DFT results

[r²SCAN] monoclinic Ga2O3, pair made of a vacancy on the O sublattice and Ca incorporated on the Ga sublattice, mean bond lengths 1.84 Å to the 4 O neighbours of the Ga site and 1.91 Å to the 3 Ga neighbours of the O site, net magnetization 1 μB at charge +2 and 0 μB at charge +1, metastable configuration of charge +1 (remark: one charge would lose its carrier to a band; such values missed their lab check): effective mode energy in charge state +2, one-dimensional +2/+1 configuration coordinate = 28 meV, structural relaxation energy of the q = +1 state from the atomic positions of the q = +2 state = 1.11 eV, Huang–Rhys factor S for relaxation in charge state +1 from the geometry of charge state +2 = 26, effective mode energy in charge state +1, one-dimensional +2/+1 configuration coordinate = 37 meV, full width at half maximum of the emission band at 0 K for electron capture at charge +2 = 0.58 eV
[GGA-PBEsol] Ru [P63/mmc, hexagonal], randomly distributed Ga_Ru substitutional defects, concentration of 12.0 per 100 host sites: mass density = 12.1 g/cm³, ΔV/V0 vs. the defect-free crystal with equal site count (uncertainty ≥ 0.5 percentage points) = 0.9 %
[LAK on r2SCAN geometries] amorphous In-Zn oxide (In:Zn = 1:2), Zn atom (bonded to 4 O; 3.77 Å from the defect) at interstitial H (charge -1; as a hydroxyl; nearest metals Zn at 2.2 Å, Zn at 2.2 Å, Zn at 2.6 Å, In at 2.7 Å and In at 2.9 Å) (remark: such values missed their lab check; a learned potential made the glass; it may ionize in a larger cell; metals trap two of the electrons, and in HSE06 such forms are almost never as stable as charge +1): ⁶⁷Zn C_Q = 12.3 MHz
[r²SCAN] NiGe [Pnma, orthorhombic], MnP prototype, b < a < c setting, pure shear stress on (010) along [001], other strains free to relax (remark: not checked against measurements): engineering shear strain γ at the ideal shear strength = 8.8 %
[r²SCAN] zinc-blende CdTe [F-43m], Ag on Cd's site next to Na on Cd's site, charge 0, Cs symmetry, local vibrational mode: the highest of 4 found about its light atoms (remark: may lie within the host's longitudinal optical band): ν_harm = 168 cm^-1, ω_harm (64-site cell, 1 k-point) = 168 cm^-1
[r²SCAN] NbAl3 [I4/mmm, tetragonal], Co diffusion via vacancies, on the Al sublattice, in a pair with one Al vacancy (remark: this method missed its lab check): extrinsic diffusion activation energy (fixed vacancy concentration) = 1.40 eV
[r2SCAN ΔSCF on r2SCAN+rVV10 geometries] bare (10-10) facet of hexagonal wurtzite ZnO, surface O atom (bonded to 3 Zn, and to Mo of the adsorbate; 0.1 Å above the adsorbate-free surface's top heavy atom) beside intact adsorbed MoO2Cl2, at a coverage of 0.75/nm² (remark: its lab check passed, but had no case like this; partly dissociated, with a bond stretched by over 18%; at best metastable, as a reacted form is lower): EB(O 1s) (adsorbate-free surface E_vac = 0, calibrated to one experimental line) = 536.42 eV, O 1s chemical shift referenced to the substrate's own O 1s line = 0.96 eV, initial-state contribution to the O 1s core-level shift relative to the substrate peak = 1.01 eV, O 1s final-state shift vs. the substrate line = -0.05 eV
[optB88-vdW//rev-vdW-DF2] MoH2(EtCp)2 adsorbed on Mo(110) precovered with 9.1 NH per nm², surface cell area 1.75 nm² (remark: the same calculation in rev-vdW-DF2 missed its lab check on clean surfaces; the layer rearranges into a higher form than its reference, and a lower one may exist; an adsorbate's ring lies on the surface, and has nearly left its metal; it may split as it lands; the layer has a lower arrangement that the search missed): weakening of adsorption relative to the clean surface (positive if weaker) = 2.30 eV
[PBE0-D3(BJ)/SMD//B3LYP-D4] aqueous oxidation of the Si-H bond of SiH2(NH2)-H (a cluster model of hydrogen-rich nitride or polysilazane) by peracetic acid, stepwise oxidative pathway, 1 M etchant, 3 added explicit waters (remark: this method missed its lab check; probably overstates the barrier, as another protonated group would leave first): free energy of activation ΔG_act (25 °C, max. rise from reactants or any prior minimum) = 48.2 kJ/mol, base-10 logarithm of the per-bond Eyring rate in s⁻¹ at 25 °C and an etchant concentration of 1 mol L⁻¹ = 4.3
[r2SCAN molecular dynamics] Si(100)-(2×1), with one F on each dimer atom, one impact of a neutral 25 eV F atom, incident along the normal, on a line that passes 1.31 Å from Si 2.5 Å below the top and 0.63 Å from Si 3.9 Å below the top, slab at 0 K, depths below the host's highest atom, negative above it (remark: one trajectory, not a mean): projectile KE after 23.9 fs = 27.26 eV, projectile KE after 27.7 fs = 26.97 eV, projectile KE after 41.4 fs = 5.68 eV, projectile KE after 58.6 fs = 1.18 eV, projectile KE after 213.6 fs = 0.17 eV, projectile KE after 344.8 fs = 0.06 eV
[harmonic transition-state theory on rev-vdW-DF2] surface reaction SiH2Cl2* → SiH2Cl* + Cl* over Si-terminated CoSi2(111) with a preadsorbed cyclopentadienyl density of 4.0 per nm², surface cell area 1.49 nm² (remark: this method missed its lab check on clean surfaces' barriers; the layer has a lower arrangement that the search missed; the barrier may be too low, as DFT didn't follow the whole path): log10(k1/s⁻¹), forward step, T = 200 °C = -5.1, log10(k1/s⁻¹), forward step, T = 300 °C = -1.9, log10(k1/s⁻¹), forward step, T = 400 °C = 0.3, log10 γ (reaction probability per gas-phase collision with the surface, no blocking by the layer, 300 °C) = -14.2
[HSE06-D3//r2SCAN+rVV10] EtSH adsorbed on α-cristobalite SiO2(101) with 4.9 Cl per nm², adsorbed without dissociation, 0.61/nm² (remark: not checked against measurements): adsorption energy, negative when adsorption is favourable = -0.34 eV
[r²SCAN] amorphous In-Ga-Zn oxide (In:Ga:Zn = 4:2:3), O atom (bonded to 3 In; 3.07 Å from the defect) at an O vacancy holding one H (charge -1; as H on metal; the missing O was bonded to 1 In, 1 Ga and 2 Zn; nearest metals Ga at 1.7 Å, Zn at 1.9 Å, Zn at 1.9 Å, In at 2.6 Å and Ga at 3.2 Å) (remark: not checked against measurements; a learned potential made the glass; metals trap two of the electrons, and in HSE06 such forms are almost never as stable as charge +1; without the cell's charged background, about 0.2 eV higher per unit of positive charge; with the core hole its sign may differ): initial-state chemical shift of the O 1s binding energy from its mean in the defect-free film = -0.07 eV, initial-state contribution to the O 1s binding energy shift, referenced to the same atom with no defect present = 0.18 eV
[RPBE//rev-vdW-DF2] CH3O(ads) → HCHO(ads) + H(ads) on Si-terminated Mo5Si3(110) (remark: not checked against measurements): energy change of the surface reaction, each species adsorbed on its own = 0.20 eV
[ωB97X-D3(BJ)] the gas-phase oxidative addition Rh(acac) + Cl2 → Rh(acac)Cl2, acac: acetylacetonate: Cl–Cl distance of the second reactant's reacting bond = 1.98 angstrom, Cl–Cl Mayer BO (reacting bond of reactant 2) = 1.10, Hirshfeld stockholder charge on the Cl atom where the second reactant reacts = 0 e
[HSE06 ΔSCF on r2SCAN+rVV10 geometries] anatase TiO2(001) hydroxylated to 4.7 terminal OH groups/nm², C atom (in C7H18NSi, which has no bond to the surface; bonded to 2 H and 2 C; one of 2 alike) of reacted trimethyl(pyrrolidino)silane (turned into C7H18NSi (with H from the slab, with no bond to the surface)), at a coverage of 0.78/nm² (remark: its lab check passed, but had no case like this; the real surface's full reconstruction is left out; other products may be lower): EB(C 1s) (adsorbate-free surface E_vac = 0, calibrated to one experimental line) = 291.01 eV
[RPBE on rescaled r2SCAN geometries] Ag [Fm-3m, cubic], isolated 0.71 nm thick (111) slab, slab of 3 atomic layers, ordered O adlayer (6.9 atoms/nm²) on the top surface, 300 K, transport along [10-1] (remark: not checked against measurements): G_ball/W (ΔEF = -0.2 eV) = 3.94 G₀/nm, G_ball/W (ΔEF = -0.1 eV) = 4.44 G₀/nm, G_ball/W (ΔEF = +0.1 eV) = 4.89 G₀/nm, G_ball/W (ΔEF = +0.2 eV) = 4.97 G₀/nm
[RPBE] interstitial F at the coincidence interface of B20 CoSi(001) with Ti(0001), 1.15 nm² of interface per solute atom, supercell with 6:15 surface cells, rotation angle 0°, in-plane strains in Ti of 3.4% and -0.5% (remark: not checked against measurements; an idealized interface, with no sites tried inside the Ti; the partner has distorted; a lower, rearranged form isn't counted; the interface was relaxed in a higher electronic state): segregation energy at the most stable site, relative to an interstitial site in bulk CoSi (negative = favourable) = -5.98 eV
[ωB97X-D3(BJ)] TS of the addition reaction RuOF4(g) + SiH2Cl2(g) → Ru(SiH2ClO)ClF4(g), on the S = 0 spin surface (remark: spin-contaminated): abs(ν_imag) = 201 cm^-1, q_Hirshfeld (first reactant fragment) = -0.09 e, absolute value of the total spin population summed over the first reactant's atoms = 0.01
[optB88-vdW//rev-vdW-DF2] elementary step Ti(CH3)Cl3(ads) + SiCl3(ads) → Ti(CH3)Cl2(ads) + SiCl4(ads) on Si/Ti-terminated C54 TiSi2(131) (a < b < c axis setting) (remark: this method puts whole depositions too far uphill): energy change of the surface reaction, each species adsorbed on its own = 1.55 eV
[RPBE on r2SCAN geometries] initially bare Ge(100), with buckled dimers (p(2×2)), then modified (added F: 7.8 per nm²), recoil ejection of F from the surface, kick along the outward normal to the F atom, which has 1 F-Ge bond to the surface and is outermost, 1.28 nm² cell at 0 K (remark: the same calculation in r2SCAN missed its lab check on differences between elements' cohesive energies): frozen-geometry removal energy E_rem of neutral F = 4.68 eV
[rev-vdW-DF2] the reaction Al(N(CH3)2)2(EtCp)* → Al(N(CH3)2)2* + (EtCp)* on Al-terminated Ni2Al3(10-11): length of the breaking Al-C bond in the transition state = 2.84 angstrom, transition-state imaginary-mode wavenumber with immobile slab atoms, sign dropped = 55 cm^-1, q_ads(TS), net Bader charge = -2.04 e, zero-point energy contribution to the forward activation barrier = -0.03 eV
[GGA-PBEsol] WC [P-6m2, hexagonal], WC structure, uniaxial tensile stress along [2-1-10] superimposed on a constant 2 GPa hydrostatic tension, stress and strain measured from the hydrostatically prestressed state: true tensile stress at 1% strain = 6.02 GPa, true tensile stress at 2.5% strain = 14.4 GPa, true tensile stress at 5% strain = 26.4 GPa, true tensile stress at 7.5% strain = 36.7 GPa, true tensile stress at 10% strain = 45.4 GPa, true tensile stress at 12.5% strain = 52.1 GPa
[r2SCAN ΔSCF on r2SCAN+rVV10 geometries] bare Pnma-NiSi(010) (shortest cell edge along b), F atom (in C4F5; bonded to C; F-C 1.42 Å; one of 4 alike) of reacted hexafluorobutadiene (split into C4F5 (on Ni and Si) and F (on Si)), at a coverage of 0.89/nm² (remark: not checked against measurements; the thin slab distorts; the surface is metastable, as it has a lower form; other products may be lower): ΔEB(F 1s) + Φ(adsorbate-free surface), relative to gaseous C4F6 F bonded to C at 1.31 Å = -4.32 eV, initial-state part of the F 1s shift (relative to F bonded to C in gaseous C4F6, F-C 1.31 Å, after adding the adsorbate-free surface's work function) = -1.40 eV, final-state (screening) part of the F 1s shift (relative to F bonded to C in gaseous C4F6, F-C 1.31 Å, after adding the adsorbate-free surface's work function) = -2.92 eV